Bi3 Li1 Na2 S8 Zr1 (space group C2/m) by DFT-HSE06 → formation energy per atom -1.0 eV/atom
Nb1 Si1 (space group Cmmm) by DFT-PBEsol → formation energy per atom -0.4 eV/atom